In5Ir in I4/mcm; r2SCAN; density of electronic states g(E) within roughly 0.4 eV on either side of the Fermi level: 0.344 states/eV per atom
CuTiZrS4 in Imma, neutral Ti vacancy, 28-atom cell; r2SCAN+D3(BJ)-ATM (remark: doubtful: the average over energy may be far from the value at the Fermi level itself, and can even change the other way); density of electronic states g(E) within roughly 0.4 eV on either side of the Fermi level: 0.186 states/eV per atom
Y2RuPt3Ga4 in P-4m2, neutral Ru-on-Pt antisite (5-fold site), 40-atom cell; optB86b-vdW; density of electronic states g(E) within roughly 0.4 eV on either side of the Fermi level: 0.521 states/eV per atom
AuF4Sr in I4/mcm, neutral Au_i, 24 atoms per supercell; PBEsol; density of electronic states g(E) within roughly 0.4 eV on either side of the Fermi level: 0.290 states/eV per atom
Pd4Sb4Sr3 in Immm, neutral Pd_i, 33 atoms per supercell; TM; density of electronic states g(E) within roughly 0.4 eV on either side of the Fermi level: 0.446 states/eV per atom
Zr4NiGa in I422; LDA; density of electronic states g(E) within roughly 0.4 eV on either side of the Fermi level: 1.111 states/eV per atom
BiPd5Zn in P4/mmm, Sb_Bi, 1 of 4 replaced; r2SCAN; density of electronic states g(E) within roughly 0.4 eV on either side of the Fermi level: 0.502 states/eV per atom
AlCNb2 MAX phase in P6_3/mmc; optB88-vdW; density of electronic states g(E) within roughly 0.4 eV on either side of the Fermi level: 0.385 states/eV per atom
La6PS5 in C2/m; r2SCAN; density of electronic states g(E) within roughly 0.4 eV on either side of the Fermi level: 0.476 states/eV per atom
HfTiSe3Te in P21/m, V substituting for Ti, 1 in 4; rVV10 (remark: doubtful: the average over energy may be far from the value at the Fermi level itself, and can even change the other way); density of electronic states g(E) within roughly 0.4 eV on either side of the Fermi level: 0.405 states/eV per atom
In4SrY3 in P4/mmm; r2SCAN-L; density of electronic states g(E) within roughly 0.4 eV on either side of the Fermi level: 0.588 states/eV per atom
Bi3S4 in R-3m, I_S (3-fold site), 1 of 16 replaced; r2SCAN+SOC; density of electronic states g(E) within roughly 0.4 eV on either side of the Fermi level: 0.326 states/eV per atom
Pd4CuSn in C2/m, neutral Cu vacancy, 36-atom cell; r2SCAN; density of electronic states g(E) within roughly 0.4 eV on either side of the Fermi level: 0.436 states/eV per atom
tetragonal yttrium dicarbide in I4/mmm; r2SCAN+SOC; density of electronic states g(E) within roughly 0.4 eV on either side of the Fermi level: 0.246 states/eV per atom
1T-palladium ditelluride; PBEsol; density of electronic states g(E) within roughly 0.4 eV on either side of the Fermi level: 0.475 states/eV per atom
Ca2Pt3Sn in R-3m; LDA; density of electronic states g(E) within roughly 0.4 eV on either side of the Fermi level: 0.448 states/eV per atom
AlRh6V in P4/mmm; MS1; density of electronic states g(E) within roughly 0.4 eV on either side of the Fermi level: 0.727 states/eV per atom
BiNiTe in P3m1, P_Bi, 1 of 9 replaced; r2SCAN; density of electronic states g(E) within roughly 0.4 eV on either side of the Fermi level: 0.420 states/eV per atom
MoNi2Si3 in R3m; WC; density of electronic states g(E) within roughly 0.4 eV on either side of the Fermi level: 0.478 states/eV per atom
manganese tungstate in P-1, Cr_Mn, 1 of 6 replaced; optB88-vdW; density of electronic states g(E) within roughly 0.4 eV on either side of the Fermi level: 0.235 states/eV per atom; spin polarization ratio near the Fermi energy: 15.63 %; total magnetization of the cell: 1.703 μ_B; maximum local spin moment: 4.105 μ_B
InPd3Ti2 in P-3m1, Ni_Pd (next to 1 In, 6 Pd and 7 Ti), 1 of 18 replaced; BEEF-vdW; density of electronic states g(E) within roughly 0.4 eV on either side of the Fermi level: 1.026 states/eV per atom
CaGaGeRh2 in I4mm; HSE06; density of electronic states g(E) within roughly 0.4 eV on either side of the Fermi level: 0.329 states/eV per atom
Zr4AuAs in P4/mcc, Nb substituting for Zr, 1 in 16; PBEsol; density of electronic states g(E) within roughly 0.4 eV on either side of the Fermi level: 0.773 states/eV per atom
Cr3V in P4/mmm, neutral Cr_V, 32 atoms per supercell; LDA; density of electronic states g(E) within roughly 0.4 eV on either side of the Fermi level: 0.634 states/eV per atom
Ga4Ni3Sr3 in R3m, neutral O_i, 30 atoms per supercell; optB88-vdW (remark: doubtful: the average over energy may be far from the value at the Fermi level itself, and can even change the other way); density of electronic states g(E) within roughly 0.4 eV on either side of the Fermi level: 0.502 states/eV per atom
CaGePRh2 in I4mm, neutral P_Ge, 25 atoms per supercell; OFR2; density of electronic states g(E) within roughly 0.4 eV on either side of the Fermi level: 0.523 states/eV per atom
CoFe in P4mm; r2SCAN; density of electronic states g(E) within roughly 0.4 eV on either side of the Fermi level: 0.461 states/eV per atom; spin polarization ratio near the Fermi energy: -44.23 %; maximum local spin moment: 2.968 μ_B [experiment: Fe0.5Co0.5 (alloy): ordered moment 2.9 μB (for Fe, neutron diffraction)]
MoNb2V in F-43m; HSE06; density of electronic states g(E) within roughly 0.4 eV on either side of the Fermi level: 0.961 states/eV per atom
Ta3MoN2 in P3m1, C substituting for N (next to 6 Ta), 1 in 8; HSEsol; density of electronic states g(E) within roughly 0.4 eV on either side of the Fermi level: 0.390 states/eV per atom
Co4CuTi3 in R-3m, neutral V_Co (next to 6 Co, 1 Cu and 7 Ti), 32 atoms per supercell; optB88-vdW; density of electronic states g(E) within roughly 0.4 eV on either side of the Fermi level: 0.727 states/eV per atom
rock-salt niobium carbide in Fm-3m, N_C, 25% N doping; rev-vdW-DF2; density of electronic states g(E) within roughly 0.4 eV on either side of the Fermi level: 0.391 states/eV per atom
GaLa2Ni2 in Cmmm, neutral Ni_Ga, 30 atoms per supercell; r2SCAN; density of electronic states g(E) within roughly 0.4 eV on either side of the Fermi level: 0.746 states/eV per atom